DFT results

Ta_n cluster (n = 5) adsorbed on a 1T-phase HfS₂ monolayer, lowest form found, unreacted with the surface by rev-vdW-DF2 (remark: the same calculation in r2SCAN+rVV10 missed its lab check; a much lower form may have been missed; rests on an intact structure that is metastable against reacting with the surface) => fragmentation energy into adsorbed clusters of 3 and 2 atoms 3.78 eV
a 5-atom Ru cluster on TiN(111), with a full layer of O in the places of the next N, lowest form found, unreacted with the surface by DFT (PBEsol) (remark: the same calculation in r2SCAN+rVV10 missed its lab check; rests on an intact structure that is metastable against reacting with the surface; an idealized termination) => fragmentation energy into adsorbed clusters of 3 and 2 atoms 5.10 eV
adsorbed Ta cluster of size n = 5 on Cu(111), lowest form found, unreacted with the surface by DFT (PBEsol) (remark: the same calculation in r2SCAN+rVV10 missed its lab check; rests on an intact structure that is metastable against reacting with the surface) => fragmentation energy into adsorbed clusters of 3 and 2 atoms 3.37 eV
Mo5 cluster adsorbed on clean RuO₂(110), lowest form found, unreacted with the surface by DFT (PBEsol) (remark: the same calculation in r2SCAN+rVV10 missed its lab check; a much lower form may have been missed; a larger cell may hold a lower, longer shape; rests on an intact structure that is metastable against reacting with the surface; the slab's magnetism may be an artefact) => fragmentation energy into adsorbed clusters of 3 and 2 atoms 1.64 eV